According to rev-vdW-DF2, the reaction cyclo[C(CC)CHCHCHCHCH]* + O* → cyclo[C(CC)CCHCHCHCH]* + OH* on Ru(10-15) (remark: this method missed its lab check) has a transition-state energy relative to the separately adsorbed reactants of 1.57 eV.

At the rev-vdW-DF2 level, the Langmuir–Hinshelwood step cyclo[C(CHCH2)CHCH(O)CHCHCH](a) + O(a) → cyclo[C(CCH2)CHCH(O)CHCHCH](a) + OH(a) over Mo(111) (remark: this method missed its lab check) shows a transition-state energy relative to the separately adsorbed reactants of 1.05 eV.